Computed values

1. lithium bismuthate (LiBiO₃) (space group R3̄, rhombohedral), lattice fixed to that of LiNbO₃: SevenNet-0+D3(BJ) (machine-learned potential) (remark: without LO-TO splitting) highest Γ-point phonon frequency 612 cm⁻¹